Computed values

alpha-SnO (P4/nmm)
functional: r2SCAN
D_calc: 6.25 g/cm^3
cohesive energy per atom: 4.41 eV atom⁻¹
experiment: density 6.4 g/cm³ (tetragonal, PbO (red) type, X-ray), cohesive energy 837.1 kJ/mol (enthalpy of atomisation at 298.15 K)